DFT results

Task: estimate the r²SCAN+rVV10 result for one S atom on free-standing monolayer h-BN with a four-atom hole (one N and its three neighbours) (remark: r2SCAN+rVV10 missed the one such barrier measured; bonds of the sheet break open; the top is no saddle, but the path's highest minimum).
Answer: TS energy for crossing the sheet (free-atom reference) -6.73 eV and energy at the transition state for passing through, with respect to adsorption on the pristine sheet -5.98 eV